{"compound": "Hf2ZnO5", "space_group": "Cmcm", "method": "r²SCAN", "shear modulus G [GPa]": 59, "Young's modulus E [GPa]": 157}
{"compound": "HoErOs4", "space_group": "P63mc", "system": "(0001) surface", "method": "r2SCAN+rVV10", "surface energy per unit area [J/m2]": 2.70}